First-principles data

We ran DFT-LDA on polar orthorhombic Hf<sub>0.5</sub>Zr<sub>0.5</sub>O<sub>2</sub> (space group 29) with cation-site Sc at 6.25% and compensating O vacancies on 1.56% of the O sublattice ((111) film at -1% biaxial strain, one quasi-random Hf15Zr15Sc2O63 cell, uniform polarization reversal with oxygen crossing the cation planes, through Pbcm) (remark: the same calculation in r2SCAN+rVV10 missed its lab check; real films switch at far lower fields) and found that its intrinsic coercive field from the path's steepest slope (forward) is 18.0 MV/cm and its intrinsic coercive field from the path's steepest slope (backward) is 17.9 MV/cm.

When polar orthorhombic ZrO<sub>2</sub> (space group 29) with cation-site Mn at 6.25% and compensating O vacancies on 3.12% of the O sublattice (stress-free, one quasi-random Zr30Mn2O62 cell, uniform polarization reversal through the tetragonal structure) is calculated with r²SCAN (remark: the same calculation in r2SCAN+rVV10 missed its lab check; probably an upper bound; real films switch at far lower fields), the intrinsic coercive field from the path's steepest slope (forward) is 7.7 MV/cm and the intrinsic coercive field from the path's steepest slope (backward) is 4.3 MV/cm.

When Zn<sub>0.67</sub>Mg<sub>0.33</sub>O (wurtzite), Y content 4.17% of cation sites, compensating cation vacancies 2.08% of cation sites (stress-free, one quasi-random Zn29Mg16Y2O48 cell, uniform polarization reversal through the layered hexagonal structure) is calculated with r²SCAN (remark: the same calculation in r2SCAN+rVV10 missed its lab check; real films switch at far lower fields), the intrinsic coercive field from the path's steepest slope (forward) is 9.6 MV/cm and the intrinsic coercive field from the path's steepest slope (backward) is 8.8 MV/cm.

When polar orthorhombic (Pca21) HfO2 with Ba on 3.12% of the cation sites and compensating vacancies on 1.56% of the O sites ((111) film at 0% biaxial strain, one quasi-random Hf31BaO63 cell, uniform polarization reversal with oxygen crossing the cation planes, through Pbcm) is calculated with GGA-PBEsol (remark: the same calculation in r2SCAN+rVV10 missed its lab check; real films switch at far lower fields), the intrinsic coercive field from the path's steepest slope (forward) is 20.5 MV/cm and the intrinsic coercive field from the path's steepest slope (backward) is 18.8 MV/cm.

When polar orthorhombic (Pca21) HfO2 with Mg on 3.12% of the cation sites and compensating vacancies on 1.56% of the O sites ((111) film at +3% biaxial strain, one quasi-random Hf31MgO63 cell, uniform polarization reversal with the polar and spacer layers swapping roles) is calculated with DFT-LDA (remark: the same calculation in r2SCAN+rVV10 missed its lab check; another path to the same state is lower; real films switch at far lower fields), the intrinsic coercive field from the path's steepest slope (forward) is 16.2 MV/cm and the intrinsic coercive field from the path's steepest slope (backward) is 13.9 MV/cm.

When polar orthorhombic ZrO<sub>2</sub> (space group 29) with cation-site Ca at 3.12% and compensating O vacancies on 1.56% of the O sublattice ((001) film at -2% biaxial strain, one quasi-random Zr31CaO63 cell, uniform polarization reversal through the tetragonal structure) is calculated with r²SCAN (remark: the same calculation in r2SCAN+rVV10 missed its lab check; real films switch at far lower fields), the intrinsic coercive field from the path's steepest slope (forward) is 8.0 MV/cm and the intrinsic coercive field from the path's steepest slope (backward) is 5.7 MV/cm.

When polar Pca2₁ HfO<sub>2</sub> with cation-site fractions of 6.25% In and 6.25% Ta (stress-free, one quasi-random Hf28In2Ta2O64 cell, uniform polarization reversal with oxygen crossing the cation planes, through Pbcm) is calculated with r²SCAN (remark: the same calculation in r2SCAN+rVV10 missed its lab check; real films switch at far lower fields), the intrinsic coercive field from the path's steepest slope (forward) is 18.3 MV/cm and the intrinsic coercive field from the path's steepest slope (backward) is 18.0 MV/cm.

We ran DFT-LDA on GaN (wurtzite), Ge content 18.8% of cation sites, compensating cation vacancies 6.25% of cation sites (stress-free, one quasi-random Ga36Ge9N48 cell, uniform polarization reversal through the layered hexagonal structure) (remark: the same calculation in r2SCAN+rVV10 missed its lab check; real films switch at far lower fields) and found that its intrinsic coercive field from the path's steepest slope (forward) is 37.8 MV/cm and its intrinsic coercive field from the path's steepest slope (backward) is 36.8 MV/cm.

When polar orthorhombic Hf<sub>0.5</sub>Zr<sub>0.5</sub>O<sub>2</sub> (space group 29) with cation-site Co at 3.12% and compensating O vacancies on 1.56% of the O sublattice (stress-free, one quasi-random Zr16Hf15CoO63 cell, uniform polarization reversal with oxygen crossing the cation planes, through Pbcm) is calculated with GGA-PBEsol (remark: the same calculation in r2SCAN+rVV10 missed its lab check; real films switch at far lower fields), the intrinsic coercive field from the path's steepest slope (forward) is 15.6 MV/cm and the intrinsic coercive field from the path's steepest slope (backward) is 15.6 MV/cm.

We ran DFT-LDA on polar orthorhombic (Pca21) HfO2 with Sc on 3.12% of the cation sites and Nb on 3.12% of the cation sites (stress-free, one quasi-random Hf30ScNbO64 cell, uniform polarization reversal with the polar and spacer layers swapping roles) (remark: the same calculation in r2SCAN+rVV10 missed its lab check; another path to the same state is lower; real films switch at far lower fields) and found that its intrinsic coercive field from the path's steepest slope (forward) is 20.9 MV/cm and its intrinsic coercive field from the path's steepest slope (backward) is 21.0 MV/cm.

When polar orthorhombic HfO<sub>2</sub> (space group 29) with cation-site Sr at 3.12% and compensating O vacancies on 1.56% of the O sublattice ((111) film at -1% biaxial strain, one quasi-random Hf31SrO63 cell, uniform polarization reversal through the tetragonal structure) is calculated with GGA-PBEsol (remark: the same calculation in r2SCAN+rVV10 missed its lab check; the tetragonal structure is distorted; real films switch at far lower fields), the intrinsic coercive field from the path's steepest slope (forward) is 19.5 MV/cm and the intrinsic coercive field from the path's steepest slope (backward) is 12.8 MV/cm.

We ran DFT-LDA on polar Pca2₁ HfO<sub>2</sub> with cation-site fractions of 12.5% Ga and 12.5% Ta (stress-free, one quasi-random Hf24Ga4Ta4O64 cell, uniform polarization reversal through the tetragonal structure) (remark: the same calculation in r2SCAN+rVV10 missed its lab check; the tetragonal structure is distorted; real films switch at far lower fields) and found that its intrinsic coercive field from the path's steepest slope (forward) is 9.4 MV/cm and its intrinsic coercive field from the path's steepest slope (backward) is 11.4 MV/cm.